Calculated properties

PBE0-D3(BJ)//ωB97X-D3(BJ) run on gas-phase electron-impact dissociative ionization e + SeO3 → SeO2⁺ + O + 2e (remark: not checked against measurements) finished: thermodynamic energy threshold E_thr at 0 K = 13.57 eV
PBE0-D3(BJ)//ωB97X-D3(BJ) run on the gas-phase dissociative electron attachment e⁻ + Mo(OMe)4 → Mo(OMe)3 + OCH3⁻ (remark: not checked against measurements; a ground state's spin is unsure) finished: thermodynamic energy threshold E_thr at 0 K = 1.55 eV